At the r²SCAN+SOC level, a substitutional Bi impurity at the Sn site (next to 3 Ge and 1 Si) in Sn2Ge7Si3 (#8) (1 of 6 replaced) (remark: doubtful: it includes the strain energy of another functional's geometry) shows a substitution energy of 1.06 eV.
At the DFT (r2SCAN) level, neutral antisite Y on the Te sublattice in YAsTe (#129) (48-atom simulation cell) (remark: doubtful: the cells may differ in a second way, such as a distortion that only some of them made, so their differences needn't come from the stated change) shows a density of states within about 0.4 eV of the Fermi level of 0.199 states/eV per atom.
At the DFT (LDA) level, the (001) facet of ReAl12 (#204) (film thickness 3.7 Å) shows a work function of 4.07 eV.
According to DFT (r2SCAN), a substitutional Cd impurity at the Sn site in Y5Ga2Sn (#69) (1 of 4 replaced) has a substitution energy of 1.66 eV.
According to DFT (PBEsol), In3P2As (#9) has a computed band gap of 0.23 eV.
According to hybrid DFT (HSE06), the neutral Rh vacancy in Ti2Ru3RhAl2 (#25) (32-site supercell, all Δμ = 0 relative to the elemental phases) (remark: doubtful: it includes the strain energy of another functional's geometry) has a formation energy of 3.47 eV.
At the HSEsol level, BaTeS3 (Pnma) shows a computed band gap of 2.52 eV.
At the HISS level, a (100) film of BaCoSi2 (about 10 Å thick (on the ordered crystal's own axes), with Ca for the outermost Ba) shows a work function of 3.70 eV.
At the vdW-DF-cx level, a thin (001)-oriented layer of VPd (thickness ≈ 12 Å, Co substituted for the outermost Pd) shows a computed band gap of 0.00 eV.
According to PBEsol+U, CsSc2F7 (#65) has a computed widest gap near the Fermi level of 5.437 eV and a computed gap between filled and empty levels of 5.437 eV.
According to DFT (PBEsol), RhNi3 (#139) has a density of states within about 0.2 eV of the Fermi level of 1.426 states/eV per atom, a mean Fermi velocity of 2.387 10⁵ m/s, a spin polarisation near the Fermi level of -36.93 %, a shear modulus (Hill average) of 110.5 GPa, a Young's modulus (Hill average) of 286.9 GPa and an elastic constant C11 of 326.4 GPa.
At the DFT (r2SCAN) level, a substitutional Ga impurity at the In site in Ni9InSb2 (#123) (1 of 4 replaced) shows a density of states within about 0.4 eV of the Fermi level of 0.651 states/eV per atom.
According to hybrid DFT (HSE06), a substitutional In impurity at the Si site in andalusite (Al2SiO5) (1 of 4 replaced) has a computed widest gap near the Fermi level of 3.126 eV, a computed gap between filled and empty levels of 2.916 eV, a net spin moment of the cell of 1 μB and a largest spin moment on one atom of 0.535 μB. Experimentally, undoped Al2SiO5 (andalusite, Pnnm) has a band gap of 9.2 eV (300 K, normal-incidence specular reflectance).
According to hybrid DFT (HSE06), Pd3Au4Bi (I4/mmm) has a density of states within about 0.4 eV of the Fermi level of 0.336 states/eV per atom.
According to DFT (r2SCAN), AcHO2 (#4) has a formation energy of -2.74 eV per atom.
At the DFT (r2SCAN) level, Cd3Hg4STe6 (Cm) shows a volume of 33.9 Å³ per atom.
At the MACE-MPA-0 (machine-learned potential) level, the (110) surface of Ba3Pd2Ge4 (C2/m) (4.0 Å film) shows a surface energy of 0.62 J/m².
At the PET-OMat-S (machine-learned potential) level, the (100) facet of Nb2W2Mo3 (#12) (film thickness 5.0 Å) shows a surface energy of 2.85 J/m².
According to PBEsol+D3(BJ), a substitutional Cl impurity at the Se site (6-fold site) in rhombohedral Bi2Se3 (1 of 21 replaced) (remark: doubtful: it includes the strain energy of another functional's geometry) has a substitution energy of -0.23 eV.
At the r²SCAN+D3(BJ)-ATM level, the neutral Ti vacancy in ordered Zr0.5Ti0.5SiSe (#99) (48-atom simulation cell) shows a computed gap between filled and empty levels of 0.000 eV.
At the DFT (r2SCAN) level, the (10-10) facet of Ba7Sr4Ca (#164) (film thickness 11.7 Å) shows a mean distance to the nearest neighbour of 4.140 Å, a distance between the film's outermost nuclei of 9.915 Å and a shortest distance between two atoms of 4.069 Å.
At the r²SCAN+D4 level, the neutral Al vacancy (site 2 of 2) in Lu3AlO6 (#148) (40-site supercell, all Δμ = 0 relative to the elemental phases) shows a formation energy of 13.21 eV.
According to hybrid DFT (HSE06), the (110) facet of La8Ag2Al (#12) (film thickness 9.8 Å) (remark: doubtful: it includes the strain energy of another functional's geometry) has a surface energy of 0.88 J/m².
At the DFT (r2SCAN) level, Li substituting for W in W (Im-3m) (1 in 32) shows a lattice constant a of 3.162 Å, a mean distance from the doped site to its 8 nearest neighbours of 2.748 Å and a change in volume per atom of -0.591 %.
At the BLYP level, the neutral Hg vacancy in HgMnO3 (#148) (40-atom simulation cell) (remark: doubtful: the moment doesn't fit the electron count, so bands are partly filled on this k-mesh) shows a net spin moment of the cell of 1.61 μB and a largest spin moment on one atom of 2.308 μB.
At the hybrid DFT (HSE06) level, a neutral Se vacancy in YSeF (Pnma) (24-atom cell) shows a computed widest gap near the Fermi level of 1.941 eV and a computed gap between filled and empty levels of 0.773 eV.
At the hybrid DFT (HSE06) level, a thin (001)-oriented layer of CaMgS2 (thickness t ≈ 8 Å (ordered-cell indices), Cd substitution at the outermost Mg sites) shows a computed band gap of 3.37 eV.
According to PET-OMat-S (machine-learned potential), V2In (#139) has a volume of 16.3 Å³ per atom.
At the PET-OMAD-S (machine-learned potential) level, Ba2GeAs2 (#14) shows a volume of 30.6 Å³ per atom.
According to v2-sregTM, the (100) facet of SrMg2SnSi (#107) (film thickness 4.6 Å) has a density of states within about 0.2 eV of the Fermi level of 0.364 states/eV per atom.
According to DFT (PBEsol), ordered Ba0.25Sr0.75MgAg (#38) has a volume of 28.2 Å³ per atom.
At the PBEsol0 level, ordered RbAl0.25In0.75BiH (#156) shows a computed band gap of 1.03 eV.